## interstitial H in amorphous In-Hf-Zn-O with an In:Hf:Zn atomic ratio of 3:1:2
DD-PBE0 results
remark: a learned potential made the glass; not checked against measurements
standard deviation over samples of the transition level (+1/-1, between each charge's most stable site, counting only the hydride at -1): 0.13 eV